DFT results

- heterobilayer of PtSSe over PtSe$_{2}$, stacked AbC BaC, with atomic planes S, Pt, Se from the bottom up in the upper layer, stacking sequence read from the bottom up, capital letters denote anions, lattice-matched by strain: HSE06 on r2SCAN+rVV10 geometries (remark: not checked against measurements) VB maximum position w.r.t. the vacuum above the slab (at 0.24 of the Γ→K segment) -5.267 eV, layer-projected weight of the valence band maximum (VBM) on layer 1 from the bottom 61 %, layer-projected weight of the valence band maximum (VBM) on layer 2 from the bottom 39 %, CBM with respect to the top-surface vacuum level (at 0.50 of the distance from Γ to M) -4.031 eV, share of the CBM partial charge density in layer 1 from the bottom 25 %, share of the CBM partial charge density in layer 2 from the bottom 75 %